At the PBEsol level, the (010) facet of O$_4$SrTe (P2/c) (film thickness 12.1 Å) shows an electron affinity of 3.84 eV.

At the r2SCAN level, the (010) facet of MgO$_4$SnZn$_2$ (Cm) (film thickness 8.4 Å) shows an electron affinity of 2.86 eV.

According to LDA, the (100) facet of O$_6$TiZr$_2$ (P4$_2$/mnm) (film thickness 4.8 Å) has an electron affinity of 4.35 eV.

According to HSE06, the (110) facet of Ge$_3$Si$_2$Sn (Cmc2$_1$) (7.9 Å slab, dangling bonds saturated with H) has an electron affinity of 3.01 eV.

According to r2SCAN, the (010) facet of Ge$_4$SiSn (Cm) (6.1 Å slab, dangling bonds saturated with H) has an electron affinity of 3.17 eV.

According to rev-vdW-DF2, a 2D sheet of Cl$_2$O$_2$Pb$_2$Zn (C2/m) (1-layer slab) has an electron affinity of 2.71 eV.

At the HSE12s level, the (100) facet of BrCl$_5$Cs$_2$Os (I4mm) (film thickness 14.6 Å) shows an electron affinity of 4.87 eV.

At the r2SCAN level, the (100) facet of O$_3$TiTl$_2$ (Pnma) (film thickness 12.6 Å) shows an electron affinity of 2.51 eV.

According to HSE06, the (010) facet of Cd$_2$CuGaS$_4$ (Cm) (film thickness 3.9 Å) has an electron affinity of 3.25 eV.

At the HSE06@PBE level, a 2D sheet of HfS$_6$Sn$_2$ (C2/m) (number of layers: 2) shows an electron affinity of 5.32 eV.

According to PBEsol, the (100) facet of O$_4$ScTa (Pmn2$_1$) (film thickness 5.9 Å) has an electron affinity of 2.77 eV.

At the r2SCAN level, the (110) facet of BaO$_8$TiV$_2$ (C2/m) (film thickness 4.7 Å) shows an electron affinity of 4.90 eV.

According to PBEsol+D3, the (11-20) facet of MgS$_2$Zn (P3m1) (film thickness 5.8 Å) has an electron affinity of 3.28 eV.

According to LDA, the (010) facet of Cd$_2$Se$_3$Zn (Imm2) (film thickness 12.6 Å) has an electron affinity of 4.59 eV.

According to HSEsol, a film with its surfaces parallel to the (110) planes of BaPdS$_2$ (≈11 Å thick, Ba → Ca substitution at the outermost Ba sites) has an electron affinity of 3.57 eV.

At the HSE06 level, the (100) surface of In3NSb2 (I-4m2) (6.3 Å film) shows an electron affinity of 4.40 eV.

According to LDA, the (11-20) facet of MgS$_2$ (R-3m) (film thickness 9.8 Å) has an electron affinity of 4.19 eV.

At the LDA level, the (11-20) facet of HgS$_3$TeZn$_3$ (P3m1) (film thickness 10.0 Å) shows an electron affinity of 4.53 eV.

According to r2SCAN+rVV10, the (11-20) facet of F$_6$NiPd (R-3) (film thickness 12.3 Å) has an electron affinity of 7.67 eV.

According to optB88-vdW, the (001) facet of γ-NOTa (film thickness 19.2 Å) has an electron affinity of 4.42 eV.

According to HSE06, the (010) facet of AgInSe$_3$Zn (Cm) (film thickness 4.1 Å) has an electron affinity of 3.62 eV.

At the r2SCAN level, the (100) surface of AgNbSe3 (Cmcm) (6.9 Å film) shows an electron affinity of 5.10 eV.

According to PBEsol, the (100) facet of BGaInSb$_3$ (Imm2) (film thickness 4.1 Å) has an electron affinity of 4.01 eV.

According to r2SCAN, the (100) surface of BeCd2SeTe2 (I-4m2) (10.6 Å film) has an electron affinity of 3.66 eV.